DFT results

With r²SCAN, we obtain for Ca2YPt in P4mm an ε″ (interband, 3 eV) of 3.3 and an ε″ (interband, 5 eV) of 5.0.